## ordered Mg0.5Hg0.5S (P-4m2)
r2SCAN+rVV10 results
formation energy per atom: -0.9 eV atom⁻¹

## rutile SnO2 (P42/mnm), no spin
r²SCAN results
formation energy per atom: -1.9 eV atom⁻¹
experiment: SnO2 (rutile, P42/mnm): formation enthalpy -138.8 kcal/mol

## Cu2HgSiSeS3 (Cm)
r²SCAN results
formation energy per atom: -0.5 eV atom⁻¹

## Cs2Ag2TiS4 (P42/mcm)
r2SCAN+rVV10 results
formation energy per atom: -1.2 eV atom⁻¹

## PbNiF6 (R-3)
r2SCAN+U results
formation energy per atom: -2.2 eV atom⁻¹

## Mn2Fe3Al4 (P-3m1)
PBEsol results
formation energy per atom: -0.2 eV atom⁻¹

## Sr4ZrN4 (P-1)
r²SCAN results
formation energy per atom: -1.1 eV atom⁻¹

## Ti2O3 (C2/c)
r2SCAN+U results
formation energy per atom: -3.1 eV atom⁻¹
experiment: Ti2O3 (α, R-3c): formation enthalpy -1520 kJ/mol (298 K)

## Zr2PdSb3 (P-4m2)
r²SCAN results
formation energy per atom: -0.7 eV atom⁻¹

## SrAl2O4 (P21/c)
HSE06 results
formation energy per atom: -3.2 eV atom⁻¹
experiment: SrAl2O4 (P21): formation enthalpy -2338.9 kJ/mol (298 K)

## InSbTe4 (C2/m)
vdW-DF-cx results
formation energy per atom: -0.1 eV atom⁻¹

## Ga3Te2S2 (C2/m)
r²SCAN results
formation energy per atom: -0.3 eV atom⁻¹